Crystal & Space group & Case & Theory & Remark & Isotropic ²⁷Al hyperfine coupling a [MHz] & Axial ²⁷Al hyperfine coupling b (A∥ = a + 2b) [MHz] \\
\hline
α-Al$_{2}$O$_{3}$ & R$\bar{3}$c & $\mathrm{C_{Al}}$-$\mathrm{La_{Al}}$ complex, charge -2, spin 1/2, about C1 symmetry, nucleus: Al with 3 O at 1.80 to 1.88 Å and 1 C at 2.11 Å, 2.11 Å from the atom with the most spin & r2SCAN on HSE06 geometries & the isotropic part lacks core polarization & 22.7 & 3.46 \\
AlN & - & $\mathrm{Pt_{Al}}$ center, charge -1, spin 1, about Cs symmetry, nucleus: Al with 4 N at 1.89 to 1.90 Å, 4.95 Å from the atom with the most spin & PBEsol on HSE06 geometries & the isotropic part lacks core polarization & 9.93 & 0.98 \\